Calculated properties

PBE0-D3(BJ) on r²SCAN+rVV10 geometries gives the reaction In-O + CH3OH → In-OCH3 + H-O of one molecule with one In-O bond in a-In2O3 (at one 2.24 Å bond picked for a low transition state, with the attacked In bonded to 5 O, and the leaving O to 4 In at angles of 97°, 101° and 135° to the bond) (remark: a learned potential made the glass) a calculated HOMO–LUMO gap at Γ of the initial molecule-free cell of 2.91 eV.

r²SCAN on HSE06 geometries predicts that Be on Al's site next to Ge on Al's site in wurtzite AlN in P63mc (charge -1, spin 1/2, about Cs symmetry, nucleus: Al with 4 N at 1.89 to 1.90 Å, 5.19 Å from the atom with the most spin, mean of 2 alike) (remark: this charge is never the stable one) has an aluminum-27 nuclear quadrupole coupling eQV_zz/h of 1.87 MHz and a Voronoi spin population of the atom of 0.005 electrons.

DD-PBE0 on HSE06 geometries gives the (N(O)–C(O)) defect complex in monoclinic ZrO2 in P21/c (charge 0, spin 1/2, on the O site with 4 Zr at a mean 2.21 Å and the O site with 3 Zr at a mean 2.09 Å, about C1 symmetry, nucleus: N with 1 C at 1.41 Å and 3 Zr at 2.11 to 2.56 Å, part of the defect and with the most spin) (remark: this charge is never the stable one) an a_iso(¹⁴N) of 13.5 MHz, a ¹⁴N dipolar HFCC A_dip (A∥ = A_iso + 2A_dip) of 17.7 MHz, a ¹⁴N quadrupole coupling constant e²qQ/h of -2.60 MHz and a Voronoi spin population of the atom of 0.355 electrons.

DFT-r2SCAN gives wurtzite ZnO with Na on 16.7% of the cation sites and B on 16.7% of the cation sites (stress-free, one quasi-random Zn32Na8B8O48 cell, single domain) (remark: the same calculation in r2SCAN+rVV10 missed its lab check) a piezoelectric charge constant d33 of 13.9 pm/V, a piezoelectric charge constant d31 of -5.7 pm/V, a piezoelectric charge constant d15 of -11.3 pm/V and a film piezoelectric modulus d33,f under substrate clamping, along c of 8.41 pm/V.

DD-RSH-CAM predicts that H(Sb) in Al8SbAs7 in F-43m (an ordered alloy) has a (2+/0) level relative to the valence band maximum of 0.67 eV and a (2+/0) level's depth below the conduction band minimum of 1.11 eV.

r²SCAN+rVV10 predicts that polar Pca2₁ HfO2 containing Ca on 6.25% of cation sites together with compensating O-site vacancies on 3.12% of O sites (clamped to the polar phase's (001) plane at 0% biaxial strain, in its own lowest orientation, one quasi-random Hf30Ca2O62 cell) has a volume per cation site of 33.46 Å³ and a mean in-plane stress (tensile positive) of 0.1 GPa.

binary-encounter-Bethe (BEB) theory on G0W0 levels//ωB97X-D3(BJ) predicts that gaseous AlCl2(OtBu) (name: (tert-butoxo)dichloroaluminium) (remark: not checked against measurements) has an E(σ_max) for electron-impact ionization of 73 eV.

r²SCAN+rVV10 gives an F atom (bonded to Si, and to Ga of the surface; F-Si 1.76 Å, F-surface Ga 2.04 Å) of intact adsorbed SiF4 on bare (10-10) face of GaN (coverage 1.01 per nm²) (remark: partly dissociated, with a bond stretched by over 18%) a perpendicular height above the outermost heavy atom of the adsorbate-free substrate of 1.5 Å.